Computed values

We ran CCSD(T)//ωB97X-D3(BJ) on electron-impact ion-pair formation from gas-phase GaCl2(OSiH3) giving GaCl(OSiH3)⁺ and Cl⁻ (remark: not checked against measurements) and found that its thermochemical threshold energy at 0 K is 8.50 eV. When Pd on Si's site in diamond cubic Si (Fd-3m) (in its lowest form at each charge) is calculated with DD-r2SCAN (remark: the spin is unsure), the lowest principal value of the elastic dipole (positive if it expands the crystal) (charge 0) is -6.3 eV, the middle principal value of the elastic dipole (positive if it expands the crystal) (charge 0) is -6.1 eV and the highest principal value of the elastic dipole (positive if it expands the crystal) (charge 0) is 8.6 eV. We ran DFT-r2SCAN on an In atom (neighbours O at 2.08, 2.11, 2.21, 2.22 and 2.32 Å; nearest metal Zn at 3.19 Å; 2.2 Å from the defect) at an O vacancy (charge +2; the missing O was bonded to 3 In; nearest metals In at 2.2 Å, In at 2.2 Å, In at 2.7 Å, In at 3.4 Å and In at 3.6 Å) in amorphous In-Ga-Zn-O (In:Ga:Zn = 3:1:1) (remark: such values missed their lab check, which had only other elements; a learned potential made the glass; includes a lasting rearrangement of the glass) and found that its quadrupole coupling C_Q of ¹¹⁵In is -187 MHz and its field-gradient asymmetry η is 0.47. We ran ωB97M-V//ωB97X-D3(BJ) on the gas-phase dissociation TeH(NHMe)⁺ → TeH + NHMe⁺ (rearranged) (remark: not checked against measurements) and found that its dissociation energy at 0 K is -0.02 eV. When an O atom (of a hydroxyl; neighbours Zn at 2.00 Å (which has 4 O), Zn at 2.15 Å (4 O), In at 2.18 Å (6 O); H at 0.979 Å; 0.98 Å from the defect) at interstitial H (charge +1; as a hydroxyl; nearest metals Zn at 2.5 Å, Zn at 2.5 Å, In at 2.6 Å, Zn at 2.7 Å and Ga at 3.1 Å) in amorphous InGaZnO4 (1 eV broadening, energy scale calibrated to ZnO's measured peak) is calculated with r2SCAN with a full core hole (remark: not checked against measurements; a learned potential made the glass; includes a lasting rearrangement of the glass), the peak cross-section of the O K-edge absorption (1st of 2 peaks) is 1.26 Mb and the peak cross-section of the O K-edge absorption (2nd of 2 peaks) is 1.30 Mb. We ran RPBE//rev-vdW-DF2 on the dissociation of adsorbed SiH3Br into adsorbed SiH3 and Br on the Si-terminated (111) surface of C54-phase TiSi2 with 17.6 preadsorbed Si atoms per nm² (1.36 nm² cell) (remark: the surface itself rearranges; the layer rearranges into a lower form than its reference; the layer has a lower arrangement that the search missed; counts from the reactant's rearranged layer; the search may have missed a lower arrangement of the layer; the reactant is unbound in this method, so this means little) and found that its activation barrier from the adsorbed reactant is 0.57 eV. We ran r2SCAN+rVV10 on an O atom (in C7H6O; bonded to C, and to Si of the surface) of reacted benzaldehyde (inserted into a surface Si-O bond) on dried amorphous SiO2, with strained, exposed Si and 1.4 free OH per nm² (coverage 0.69 per nm²) (remark: one small patch, and a learned potential made the glass; the surface is metastable, as it has a lower form; other products may be lower) and found that its bond length O-C is 1.40 Å, its bond length O-Si (to the surface) is 1.63 Å and its height above the adsorbate-free surface's top heavy atom is 0.1 Å. When gaseous Be(OH) (name: hydroxoberyllium) is calculated with ωB97M-V without VV10//ωB97X-D3(BJ), the dipole moment is 1.10 D. When the gas-phase dissociative electron attachment e⁻ + SiH2Br → SiH2⁻ + Br is calculated with r2SCAN-D4//ωB97X-D3(BJ) (remark: not checked against measurements), the thermochemical threshold energy at 0 K is 2.02 eV. We ran r2SCAN-D4//ωB97X-D3(BJ) on the gas-phase ligand exchange RhCl(PF3)2 + SiH3N(CH3)2 → Rh(N(CH3)2)(PF3)2 + SiH3Cl (remark: not checked against measurements) and found that its reaction enthalpy at 298 K is 8.9 kJ/mol. We ran transition-state theory on rev-vdW-DF2//r2SCAN+rVV10 on the reaction Ru(tmm)(CO)3 → C7H5O3Ru* + H* (by C-H scission; Ru(tmm)(CO)3 = tricarbonyl(trimethylenemethane)ruthenium) at a full inhibitor layer of ethanol (bound by EtOH → C2H5O* + ½ H2; 5.7 per nm²), less one molecule per cell, on pristine Ru(0001) (1.57 nm² cell, gas at 10 Pa) (remark: not checked against measurements; the inhibitors move aside, over an unknown barrier; with estimated vibrations) and found that its log10 of the rate constant of the reaction from the adsorbed state in s⁻¹ (250 °C) is 5.5. We ran HSE06 on r2SCAN+rVV10 geometries on Ca/Ge co-substituted wurtzite GaN with cation-site fractions of 8.33% Ca and 8.33% Ge (stress-free, one quasi-random Ga40Ca4Ge4N48 cell) (remark: this method missed its lab check) and found that its calculated band gap (counting any defect levels) is 2.69 eV. When atomic N/TiN(100), clean surface (coverage 0.86 per nm²) is calculated with rev-vdW-DF2 (remark: a bond of the surface opens), the shortest bond from adsorbate N to surface Ti is 2.15 Å. When silicon and tin co-doped tetragonal-phase HfO2 (P42/nmc), at 3.12% and 3.12% of cation sites, respectively (stress-free, one quasi-random Hf30SiSnO64 cell) is calculated with DFT-r2SCAN (remark: not checked against measurements; the tetragonal cell is distorted, and is tetragonal only on average), the mean optical permittivity is 4.64. When a regular C-C bond with added 2 H near the interface of SiO2 on the polar faces of 4H-SiC (model 4) (1.1 Å into the 4H-SiC from interface 1, the Si face, (0001), of 4H-SiC against SiO2) is calculated with DFT-HSE06 (remark: one site in one model; the passivant doesn't stay bonded at the defect; the defect moves or rebonds away from this site), the net spin moment (charge state +4) is 0.00 μB. When near-interfacial H_i defect in an a-Al2O3/a-In3GaZn2O8 stack (0.5 Å into the amorphous In3GaZn2O8 from interface 1, bonded to 1 O at charge +1, bonded to 1 In + 1 Zn at charge -1) is calculated with HISS (remark: one site in one model; shallow levels aren't counted; its depth differs with its charge), the stable charge across the gap of amorphous In3GaZn2O8 is 1 e. When the band of the C-C stretch of CH bonded to two C and Hf (mixed with the bend of CH bonded to two C and Hf; the highest in wavenumber of 4 such; one mode per cell) at the reacting site after the step O-H* + Hf(MeCp)2Me(OMe) → O-Hf(MeCp)2(OMe)* + CH4 on hydroxylated α-Al2O3(0001), with 15.3 bridging OH per nm² (1.4 nm² cell) is calculated with DFT-PBEsol (remark: the product may have lower forms), the mean length of the stretching bonds is 1.417 Å. We ran DFT-HSE06 on a •N=Si2 center near the interface of Si3N4 on Si(111) (3.1 Å into the amorphous Si3N4 from interface 2) (remark: one site in one model; one charge is only metastable; the glass itself may hold the carrier; this method missed its lab check) and found that its transition level above valence band of Si (0/-1) is -0.74 eV, its transition level below conduction band of Si (0/-1) is 1.86 eV, its transition level above valence band of amorphous Si3N4 (0/-1) is 0.59 eV and its transition level below conduction band of amorphous Si3N4 (0/-1) is 3.85 eV. We ran DFT-PBEsol on A15 Mo3Ge (r2SCAN structure) and found that its product ρλ of resistivity and mean free path (constant mean free path) is 9.51 ×10⁻¹⁶ Ω m². We ran r2SCAN + Boltzmann transport with a constant mean free path on antiperovskite Y3AlC (r2SCAN structure) (remark: not checked against measurements; its Fermi surface is small, so slight doping could change this greatly) and found that its transverse orbital magnetoresistance Δρ/ρ (averaged over three axes, with field times mean free path at 100 T nm) is 6.7 %, its transverse orbital magnetoresistance Δρ/ρ (averaged over three axes, with field times mean free path at 1000 T nm) is 200 %, its longitudinal orbital magnetoresistance Δρ/ρ (averaged over three axes, with field times mean free path at 100 T nm) is 1.2 % and its longitudinal orbital magnetoresistance Δρ/ρ (averaged over three axes, with field times mean free path at 1000 T nm) is 9.9 %. We ran HSE06 (partly with r2SCAN force constants) + T-matrix and Boltzmann transport on a vanadium atom occupying a germanium lattice site in zinc-blende GeSi (ordered model, charge -1, 2 unpaired electrons, no free-carrier scattering, 1e20 defects/cm³) (remark: the same calculation in r2SCAN missed its lab check on dopants that give free carriers; leaves out scattering by the defect's spin or reorientation; from a small supercell, whose images affect the defect strongly; the real, disordered material conducts heat much less well) and found that its mean phonon-defect scattering rate from the mass change alone (0.5 THz) is 0.00084 ns⁻¹, its mean phonon-defect scattering rate from the mass change alone (1 THz) is 0.014 ns⁻¹, its mean phonon-defect scattering rate from the mass change alone (1.5 THz) is 0.078 ns⁻¹, its mean phonon-defect scattering rate from the mass change alone (2 THz) is 0.31 ns⁻¹, its mean phonon-defect scattering rate from the mass change alone (3 THz) is 3.9 ns⁻¹ and its mean phonon-defect scattering rate from the mass change alone (4 THz) is 11 ns⁻¹. When the reaction O-H* + MoCl5 → O-MoCl4* + HCl at a full inhibitor layer of butanethiol (bound by BuSH + OH* → C4H9S* + H2O; 3.0 per nm²) on hydroxylated monoclinic ZrO2(-111), with 4.5 bridging OH per nm² (1.33 nm² cell, gas at 10 Pa) is calculated with transition-state theory on r2SCAN+rVV10 (remark: not checked against measurements; from a constrained structure, not a true saddle; with estimated vibrations), the log10 of the net rate per site in s⁻¹, ignoring competing reactions (250 °C) is -4.0, the log10 of the net rate per site in s⁻¹, ignoring competing reactions (400 °C) is -0.1 and the log10 of the net rate per site in s⁻¹, ignoring competing reactions (550 °C) is 2.1. When a Zn atom (neighbours O at 1.91, 1.96, 2.04 and 2.06 Å; nearest metal In at 3.02 Å; 2.45 Å from the defect) at interstitial H (charge +1; as a hydroxyl; nearest metals Zn at 2.4 Å, Zn at 2.5 Å, In at 2.6 Å, In at 2.7 Å and In at 2.9 Å) in amorphous indium-zinc oxide (2:1 In:Zn) is calculated with LAK on r2SCAN geometries (remark: such values missed their lab check; a learned potential made the glass; the sign means little, as η is near 1), the quadrupole coupling C_Q of ⁶⁷Zn is -16.5 MHz and the field-gradient asymmetry η is 0.97. When an adsorbed Mo monomer on W(110) with a quarter monolayer of Mo alloyed into the top layer is calculated with transition-state theory on PBEsol with r2SCAN+rVV10's prefactor (remark: not checked against measurements; the added element's arrangement is assumed), the rate per path of hopping in the easiest direction (25 °C) is 0.12 s⁻¹, the rate per path of hopping in the easiest direction (100 °C) is 54 s⁻¹, the rate per path of hopping in the easiest direction (250 °C) is 59000 s⁻¹ and the rate per path of hopping in the easiest direction (400 °C) is 2.9e+06 s⁻¹. When Cu_Pd in Pd(100) (site depth 3.9 Å) is calculated with r2SCAN+rVV10 on rescaled rev-vdW-DF2 geometries (remark: the same calculation in rev-vdW-DF2 missed its lab check on pure metals), the substitution energy (Cu taken from solid Cu, Pd returned to solid Pd) is -0.27 eV. When the ligand-exchange equilibrium [Zr(OH)4(H2O)2] + HF ⇌ [ZrF(OH)3(H2O)2] + H2O in water is calculated with r2SCAN-D4/SMD//B3LYP-D4 with 12 explicit outer waters (remark: not checked against measurements, and ωB97M-V/SMD's mean absolute error on binding constants is 1.8 log units), the log10 of the equilibrium constant at 25 °C is 5.0. We ran r2SCAN+rVV10 on the reaction N-H* + Hf(NMe2)4 → N-Hf(NMe2)3* + HNMe2 (Hf(NMe2)4 = tetrakis(dimethylamido)hafnium) at a full inhibitor layer of acetic acid (bound by AcOH + NH2* → C2H3O2* + NH3; 4.3 per nm²), less one molecule per cell, on amorphous Si3N4 with 4.3×10¹⁴ cm⁻² NH2 and 4.3×10¹⁴ cm⁻² NH (1.16 nm² cell) (remark: one patch of a glass that a learned potential made; the slab has a lower form) and found that its reacting H-N distance at the transition state (shorter of two) is 1.26 Å, its reacting H-N distance at the transition state (longer of two) is 1.38 Å, its reacting Hf-N distance at the transition state (shorter of two) is 2.16 Å and its reacting Hf-N distance at the transition state (longer of two) is 2.79 Å. When the gas-phase ion-pair formation e⁻ + CF3CF=CH2 → CF3⁻ + CH2=CF⁺ + e⁻ (parent molecule: 2,3,3,3-tetrafluoropropene) is calculated with ωB97M-V//ωB97X-D3(BJ) (remark: not checked against measurements), the thermochemical threshold energy at 0 K is 11.46 eV. When a Co_Be center in wurtzite beryllium oxide (P63mc, hexagonal) (with the pure elements as reservoirs) is calculated with rev-vdW-DF2 with HSE06 band edges (remark: not checked against measurements), the formation energy with Fermi level in mid gap is 5.82 eV and the most stable charge with Fermi level in mid gap is 0.00 e. When an isolated pair of neutral O and Lu atoms (lowest electronic state found) is calculated with scalar-relativistic r2SCAN, the highest occupied orbital energy (1.1 Å apart) is -3.36 eV, the highest occupied orbital energy (1.2 Å apart) is -3.49 eV, the highest occupied orbital energy (1.3 Å apart) is -3.68 eV, the highest occupied orbital energy (1.4 Å apart) is -3.87 eV and the highest occupied orbital energy (1.5 Å apart) is -4.07 eV. When an O atom (bonded to 2 Ga and 2 Zn at 1.83 to 2.43 Å) in amorphous In-Ga-Zn-O (In:Ga:Zn = 1:3:6) (defect-free, quenched sample 4) is calculated with r2SCAN with semicore states (remark: such values missed their lab check; a learned potential made the glass), the quadrupole coupling C_Q of ¹⁷O is 3.72 MHz. When the reaction Si-O + NH3 → Si-NH2 + H-O of one molecule with one Si-O bond in a-SiOₓ (x = 1.75, Si40O70 model) (at one 1.61 Å bond picked as typical, with the attacked Si bonded to 4 O, and the leaving O to 2 Si at an angle of 142° to the bond) is calculated with r2SCAN on r2SCAN+rVV10 geometries (remark: the same calculation in r2SCAN+rVV10 missed its lab check on reaction energies; the glass is a bond-switching model), the reaction energy (from the free gas and the empty glass, negative if favourable) is 1.35 eV.